Calculated properties

| Crystal | Symmetry | System | Method | Remark | Result |
|---|---|---|---|---|---|
| Cu on Al sites at the (211) twin boundary in θ-CuAl2 | - | substituting on the most compressed Al site, one antisite atom per 0.74 nm² | r2SCAN | not checked against measurements | E_seg vs. substitutional solute in bulk CuAl2 (E_seg < 0: segregation favored) -0.48 eV |
| single Cu atom adsorbed on W(110) at a biaxial strain of −1.5% | - | - | r²SCAN+rVV10 | not checked against measurements | hopping barrier along the easiest diffusion direction 0.315 eV |
| gas-phase dissociative electron attachment e⁻ + MoO2EtCl → MoO2Cl⁻ + C2H5 | - | - | CCSD(T)//ωB97X-D3(BJ) | not checked against measurements; some of this molecule's thresholds have a large triples correction; a ground state's spin is unsure | thermodynamic energy threshold E_thr at 0 K 0.48 eV |
| MoF4* → MoF3* + F* on Mo(321) | - | - | RPBE//rev-vdW-DF2 | this method puts whole depositions too far uphill | reaction energy for separately adsorbed reactants and products -0.84 eV |
| MgRuSn4 | #140 | r2SCAN-optimized geometry | r²SCAN + Boltzmann transport with a constant relaxation time | this method missed its lab check on Hall coefficients for a constant mean free path; the mean Hall coefficient's sign depends on the scattering that is assumed; so anisotropic that a polycrystal's value can lie far from the mean | ordinary low-field Hall coefficient RH for B ∥ a at 295 K (negative for electrons) 12.6 ×10⁻¹⁰ m³/C; ordinary weak-field Hall coefficient at 295 K with the field along the c axis (negative for electron-like carriers) 15.8 ×10⁻¹⁰ m³/C; orientationally averaged weak-field ordinary Hall coefficient at 295 K 13.7 ×10⁻¹⁰ m³/C |
| gaseous TiCp2Me2 | - | name: bis(cyclopentadienyl)dimethyltitanium | ωB97X-D3(BJ) | - | zero-point energy 6.659 eV |
| beta-gallia | #12 | point defect N_O, O site (CN = 3, 2 tetrahedral Ga neighbors), Q = +1, N off-site after relaxation, w/o free-carrier scattering, defect conc. 1E20/cm3 | HSE06 (partly with r²SCAN force constants) + T-matrix and Boltzmann transport | the same calculation in r2SCAN missed its lab check on dopants that give free carriers | average phonon-defect relaxation rate 1/τ at 1.5 THz, mass mismatch only 0.00029 ns⁻¹; average phonon-defect relaxation rate 1/τ at 2 THz, mass mismatch only 0.0010 ns⁻¹; average phonon-defect relaxation rate 1/τ at 3 THz, mass mismatch only 0.0042 ns⁻¹; average phonon-defect relaxation rate 1/τ at 4 THz, mass mismatch only 0.015 ns⁻¹; average phonon-defect relaxation rate 1/τ at 6 THz, mass mismatch only 0.34 ns⁻¹ |
| aqueous ligand substitution ([Cu(C2H3N3)(OH)] + C2H2N3⁻ = [Cu(C2H2N3)2]⁻ + H2O) | - | ligand, in any protonation state: 1,2,4-triazole | ωB97M-V/SMD//B3LYP-D4 with no outer waters | this method missed its lab check; the method's mean absolute error on like measurements is 8.1 log units | log K for binding at 25 °C 10.7; standard reaction free energy ΔG° at 25 °C -61.3 kJ mol⁻¹ |
| RuAl | Pm-3m | H trapped at a vacancy of Ru, H next to 1 Ru | r2SCAN | not checked against measurements | ZPE-uncorrected E_bind(H_i–vacancy) with attraction taken as positive 0.54 eV; Eb of interstitial H to the vacancy (with ZPE, Eb > 0 for attraction) 0.60 eV |
| H3O⁺-assisted Ge–O cleavage by aqueous HF in Ge(OH)2F-OSiH3 (a cluster model of oxidized SiGe) | - | 1 M pre-complexed etchant, +3 explicit H2O, associative route | ωB97M-V/C-PCM//B3LYP-D4 | this method missed its lab check | ΔG(separated reactants → adduct Int4) at 25 °C 4.0 kJ mol⁻¹; Gibbs energy change from the separated reactants to the fifth intermediate (adduct) at 25 °C 14.7 kJ mol⁻¹; TS6 Gibbs energy vs. free reactants (Ge-O bond rupture, 25 °C) 39.5 kJ mol⁻¹; ΔG of the product complex vs. separated reactants (25 °C) 21.8 kJ mol⁻¹ |
| RuTi | #221 | aluminum diffusion by exchange with a vacancy, substituting for Ti, as a complex with a vacant Ti site | r2SCAN | this method missed its lab check; an upper bound | extrinsic diffusion activation energy (fixed vacancy concentration) 2.86 eV |
| oxygen interstitial in an platinum(111)/amorphous ZrO2/platinum(111) stack | - | at a depth of 3.7 Å into the electrode from interface 1, 9.9×10¹³ cm⁻² | PBEsol | one site in one model; not checked against measurements | E_f(EF,electrode) relative to molecular O2 1.06 eV |
| otherwise H-covered Si(001)-2×1 | - | reaction SiHCl* → Si* + HCl(g) (elimination from an adsorbed fragment; the group's Cl leaves with one of its own H atoms) bridging neighbouring atoms of two dimers in one row (Si and Si), 2.36 nm² cell | HSE06-D3(BJ)//r²SCAN+rVV10 | not checked against measurements; the reference surface relaxed to a lower form | ΔE_rxn (separated products) 2.23 eV; energy change of reaction up to the adsorbed products 1.98 eV; desorption energy of the gaseous product 0.25 eV |
| CH3NH2* dissociation to CH3* + NH2* over the Ru/Si-terminated CsCl-type RuSi(110) slab | - | - | rev-vdW-DF2 | - | breaking C-N bond distance at the TS 2.31 angstrom; transition-state imaginary-mode wavenumber with immobile slab atoms, sign dropped 500 1/cm; net QTAIM charge on the adsorbate in the transition state -0.29 e; zero-point energy correction to the forward activation energy -0.22 eV |
| gaseous SiOF(OH)⁻ | - | doublet, anion of: fluoro(hydroxo)oxosilicon | ωB97X-D3(BJ) | - | Hirshfeld charge of the silicon atom 0.15 e; Hirshfeld partial charge on the terminal oxygen bound to the central silicon -0.62 e; Hirshfeld charge of the fluorine atom -0.28 e; sum of Hirshfeld atomic charges over the OH ligand -0.25 e; Hirshfeld spin population ρ_spin(Si) 0.71; Hirshfeld spin population on the terminal O atom bonded to the central Si 0.14 |
| a-InGaZnO (In:Ga:Zn = 3:2:1) | - | O atom (bonded to 1 In and 2 Ga; 2.85 Å from the defect) at interstitial H (charge +1; as a hydroxyl; nearest metals Ga at 2.4 Å, Ga at 2.7 Å, In at 2.8 Å, Ga at 3.1 Å and Ga at 3.4 Å) | r2SCAN | not checked against measurements; a learned potential made the glass; without the cell's charged background, about 0.2 eV higher per unit of positive charge; with the core hole its sign may differ | initial-state O 1s core-level binding energy shift relative to the O average in the defect-free film 0.41 eV; change in the atom's initial-state O 1s binding energy on introducing the defect 0.20 eV |
| clean Si(001)-2×1 with one C atom just underneath the site | - | reaction AsH3(g) → AsH2* + H* (dissociative adsorption) at the two atoms of one dimer (bare Si and bare Si), surface supercell of 2.36 nm² | transition-state theory on rev-vdW-DF2//r²SCAN+rVV10 | r2SCAN+rVV10 missed its lab check on barriers | log10 of the number of barrier crossings per second per free site from the gas at 1 Torr, 400 °C 3.7; log10 of the number of barrier crossings per second per free site from the gas at 1 Torr, 600 °C 3.5; log10 of the number of barrier crossings per second per free site from the gas at 1 Torr, 800 °C 3.4; log10 of the number of barrier crossings per second per free site from the gas at 1 Torr, 1000 °C 3.3; log10 of the surface reaction rate constant in s⁻¹, starting from the adsorbed state, at 400 °C 9.5; log10 of the surface reaction rate constant in s⁻¹, starting from the adsorbed state, at 600 °C 10.2 |
| a-InGaZnO (In:Ga:Zn = 3:1:1) | - | Zn atom (bonded to 4 O; 3.37 Å from the defect) at an O vacancy holding one H (charge -1; as H on metal; the missing O was bonded to 3 In; nearest metals In at 1.8 Å, In at 1.9 Å, In at 2.1 Å, Ga at 3.5 Å and In at 3.7 Å) | HSE06 on r²SCAN geometries | such values missed their lab check; a learned potential made the glass; it may ionize in a larger cell; metals trap two of the electrons, and in HSE06 such forms are almost never as stable as charge +1 | C_Q(⁶⁷Zn) -12.4 MHz |
| methylated amorphous SiO2 with 2.8 × 10¹⁴ Si-CH3/cm² and 1.4 × 10¹⁴ OH/cm² (SiOCH model) | - | reaction O-H* + Ru(acac)2(CO)2 → O-Ru(acac)(CO)2* + Hacac (Ru(acac)2(CO)2 = bis(acetylacetonato)dicarbonylruthenium) at a full inhibitor layer of bis(dimethylamino)dimethylsilane (bound by SiMe2(NMe2)2 + H* → SiC4H12N* + C2H7N; 0.7 per nm²), 1.45 nm² periodic slab, gas held at 10 Pa | transition-state theory on rev-vdW-DF2//r²SCAN+rVV10 | not checked against measurements; from a constrained structure, not a true saddle; one patch of a glass that a learned potential made; the slab may have a lower form; with estimated vibrations | lg(r_net / s⁻¹) per site, competing pathways excluded, T = 150 °C -14.8; lg(r_net / s⁻¹) per site, competing pathways excluded, T = 250 °C -11.5; lg(r_net / s⁻¹) per site, competing pathways excluded, T = 350 °C -9.6 |
| BSG dielectric containing four boron atoms per 15 silicon atoms (represented by Si30B8O72) | - | reaction B-O + H2O → B-OH + H-O of one molecule with one B-O bond, at a representative 1.36 Å B–O bond, attacked B coordinated by 3 O, leaving O by 1 B and 1 Si, B–O–Si angle 150° | r²SCAN+rVV10 | not checked against measurements; the glass is a bond-switching model | energy of the unreacted molecule adjacent to the bond vs. the isolated molecule and guest-free glass -0.56 eV |
| a-InGaZnO (In:Ga:Zn = 5:1:6) | - | Ga atom (bonded to 4 O at 1.83 to 1.88 Å), quenched structure 2, no defects | LAK on r²SCAN geometries | such values missed their lab check; a learned potential made the glass | ⁷¹Ga quadrupole coupling constant (C_Q) 19.3 MHz |
| zinc blende boron nitride | - | copper at the boron position | r²SCAN with HSE06 band edges | this method missed its lab check on levels | 0–0 transition energy for electron capture starting from charge state 0 3.46 eV; E_rel (e⁻ capture at q = 0) 0.42 eV; average phonon energy ⟨ħω⟩ for electron trapping at a defect of charge 0 118 meV; lower limit of the Huang-Rhys parameter for electron capture at q = 0 3.6; classical activation energy for non-radiative electron capture by a centre of charge 0 5.42 eV; full width at half maximum of the emission band at 300 K for electron capture at charge 0 0.53 eV |
| Rh vacancy at the Al-terminated RhAl(210) surface (CsCl structure) | - | bulk-truncated surface, most stable termination | PBEsol | not checked against measurements | effective formation energy E_f,eff at T = 300 °C, referenced to the stoichiometric bulk 0.93 eV |
| β-silicon nitride | #176 | point defect N_Si, charge +2, spin 1/2, about Cs symmetry, nucleus: Si with 4 N at 1.72 to 1.73 Å, 1.72 Å from the atom with the most spin, the lower in isotropic coupling's size of 2 such | HSE06 | - | spin density integrated over the atom's Voronoi cell 0.011 electrons; s-orbital spin population in the atom's PAW sphere -0.003 electrons; site-projected net spin of p character (PAW sphere) -0.006 electrons; d contribution to the site's PAW-sphere spin magnetisation 0.010 electrons |